formula, system, theory, ²⁷Al nuclear quadrupole coupling constant (NQCC) [MHz], site spin magnetisation (Voronoi-cell integration) [electrons]
wurtzite aluminum nitride, "vacancy-sulfur pair (Va_Al–S_N), charge 0, spin 1, about Cs symmetry, nucleus: Al with 4 N at 1.87 to 1.89 Å, 1.88 Å from the atom with the most spin, mean of 2 alike", DD-PBE0 on HSE06 geometries, 3.28, 0.002